a dielectric-dependent hybrid + spin-orbit coupling predicts that the junction between PbHfO3 and PbHf0.75Sn0.25O3, strained to PbHfO3 (001) (remark: this method failed a lab check: barrier for electrons) has an electron barrier from PbHfO3 into PbHf0.75Sn0.25O3 of -0.0827 eV.

r2SCAN+rVV10 with HSE06 band edges predicts that Fd-3m ZnGa2O4(100) on Pnma CuSbS2(001) has a hole barrier from ZnGa2O4 into CuSbS2 of -2.98 eV and an electron barrier from CuSbS2 into ZnGa2O4 of -0.196 eV.

r2SCAN+rVV10 gives V2AlC(0001) [P63/mmc] grown on NiSi2(111) [Fm-3m] a work of interfacial separation of 4.03 J/m^2, a shortest interatomic distance across the interface of 2.34 angstrom and a ΔΦ (V2AlC relative to NiSi2) of 0.264 eV.

r2SCAN+rVV10 predicts that ScPt(110) [Pm-3m] grown on MoSe2(0001) [P63/mmc] has a shortest interatomic distance across the interface of 2.71 angstrom and an interface dipole (ID) of -0.709 eV.